Simulation summary

formula  symmetry  system  functional  remark  result
zinc-blende SZn  -  nearest-neighbor V_{S}–Al_{Zn} pair  hybrid DFT (HSE06)  -  metastable ε(+2/+3) − Ev 1.06 eV; metastable Ec − ε(+2/+3) 2.32 eV; metastable ε(+1/+2) − Ev 0.89 eV; metastable Ec − ε(+1/+2) 2.48 eV; metastable ε(0/+1) − Ev 2.60 eV; metastable Ec − ε(0/+1) 0.78 eV
As4Ba4Ti  P-43n  (100) surface plane, top layer 2 Ba, then 2 As (out of Ba4As2) and Ti, from the bulk band edges  r²SCAN+rVV10  -  ionization potential 2.53 eV
BaCr2La2O9Ti  Cmmm  (111) surface plane, top layer O (out of LaCrO), then a half layer of O, BaTi (out of BaTiO) and 2 O and, on the other side, top layer O (out of BaTiO), then a half layer of O, LaCr (out of LaCrO) and 2 O  r²SCAN+U  -  filled surface-state position with respect to the VB maximum 0.45 eV; surface LUMO depth below the bulk conduction band minimum 0.59 eV; half the trace of the mean surface stress tensor (tensile positive) 0.1 N/m
tetragonal MgMoO6Sr2  -  (001) surface plane, top layer MgMoO4, then Sr2O2, from the bulk band edges  DFT (r2SCAN)  -  EA 3.79 eV
bixbyite In2O3  Ia-3  Zr on In's site, site 24d at 0.28 0 0.25, in the growth that favours it most  r²SCAN with HSE06 band edges  Its formation energy is below zero at every Fermi level, so either the crystal takes up this defect in bulk, or a competing phase that would limit it isn't listed  defect formation energy ΔHD,q (q = +1, EF = EV) -2.82 eV; defect formation energy ΔHD,q (q = 0, EF = EV) -0.25 eV
C20H28N4NiO14  P-1  (001) surface, ending in H over H (out of CHO), HN (out of H2N), H (out of H2N), C, CO (out of CHO), H, H and C, from the bulk band edges  hybrid DFT (HSE06)  -  EA 1.11 eV
BeO3Zn2  Imm2  Li_{Zn}, in the growth that favours it most  r²SCAN with HSE06 band edges  further charges may be stable  defect formation energy ΔHD,q (q = +1, EF = EV) 2.03 eV; defect formation energy ΔHD,q (q = 0, EF = EV) 1.25 eV; defect formation energy ΔHD,q (q = -1, EF = EV) 2.02 eV
Dy2O3  Ia-3  O_{i}  r²SCAN with HSE06 band edges  -  number of unpaired electrons in the +1 charge state 1; number of unpaired electrons in the 0 charge state 0.00; number of unpaired electrons in the -2 charge state 0.00
Bi2CaO5  Cmcm  (021) surface plane, top layer a half layer of O, then Ca  DFT (r2SCAN)  -  directionally averaged tensile surface stress 0.4 N/m
As4Ca3In2  Pnnm  C_{As}, site 4g at 0.26 0.57 0  hybrid DFT (HSE06)  -  ε(−1/0) − Ev 0.01 eV; Ec − ε(−1/0) 0.86 eV
ErPt2Si2  I4/mmm  (103) surface plane, top layer Pt, then Si  DFT (r2SCAN)  -  work function 4.25 eV
Ag2CuO12P4  C2/c  (001) surface plane, top layer Ag (out of AgPO2), then O, O, P, O, PO2 (out of AgPO2), CuO2 and AgPO2  DFT (r2SCAN)  -  directionally averaged tensile surface stress 0.0 N/m
scheelite-type LuVO4  I41/a  (101) surface, ending in Lu over O, from the bulk band edges  DFT (r2SCAN)  -  ionization potential 6.33 eV
Cu2CdSiSe3S  Cm  Se vacancy, site 2a at 0.64 0 0.22, in the growth that favours it most  r²SCAN with HSE06 band edges  -  formation energy with the Fermi level at midgap 2.00 eV
TaMn2B4  Immm  Mn and Ta on each other's sites, charge: 0  DFT (r2SCAN)  -  E_f (close antisite pair) 1.84 eV
As2CoO6  P-31m  (0001) surface plane, top layer a half layer of Co, then 3 O, from the bulk band edges  r²SCAN+U  -  EA 3.54 eV
O8SnSrV2  C2/c  Vac_{V}  r²SCAN with HSE06 band edges  -  number of unpaired electrons in the +3 charge state 0.00; number of unpaired electrons in the +2 charge state 1; number of unpaired electrons in the +1 charge state 0.00; number of unpaired electrons in the 0 charge state 1; number of unpaired electrons in the -1 charge state 0.00; number of unpaired electrons in the -2 charge state 1
Y0.5La0.5B6  Pm-3m  substitutionally disordered alloy  DFT (r2SCAN)  -  mixing enthalpy ΔH_mix 1.5 meV atom⁻¹; interaction parameter of mixing Ω_mix 0.043 eV per shared site; crystal density 4.24 g/cm³; deviation from Vegard's law, (V − V_Vegard)/V_Vegard 0.0 %
Se2Te  R-3m  (10-110) surface plane, top layer Se, then Se, Te and Se  r²SCAN+rVV10  -  directionally averaged tensile surface stress 0.1 N/m
Au3Bi4La3  I-43d  (110) surface plane, top layer a half layer of Bi, then LaAu  r²SCAN+rVV10  -  work function 4.20 eV
Zn0.857Sn0.143Se  F-43m  substitutionally disordered alloy  hybrid DFT (HSE06)  The cell didn't keep the structure that is given, since its atoms moved up to 1.5 Å from their sites, so its values are those of a distorted form  calculated band-gap energy 1.41 eV
Mg2S3Sr  P-3m1  V_{S}, site 1b at 0 0 0.5  DD-RSH-CAM  further charges may be stable  ε(+1/+2) − Ev 2.76 eV; Ec − ε(+1/+2) 1.43 eV; ε(0/+1) − Ev 3.12 eV; Ec − ε(0/+1) 1.07 eV
SbSe3Y  P21/m  V_{Se}, site 2e at 0.42 0.25 0.34, in the growth that favours it most  r²SCAN+rVV10 with HSE06 band edges  further charges may be stable  defect formation energy ΔHD,q (q = +2, EF = EV) 0.88 eV; defect formation energy ΔHD,q (q = +1, EF = EV) 1.40 eV; defect formation energy ΔHD,q (q = 0, EF = EV) 1.93 eV; defect formation energy ΔHD,q (q = -1, EF = EV) 2.96 eV; defect formation energy ΔHD,q (q = -2, EF = EV) 4.59 eV
B4Ba2O11Sc2  C2/c  (101) surface plane, top layer a half layer of ScO2, then BO, from the bulk band edges  DFT (r2SCAN)  -  EA 2.18 eV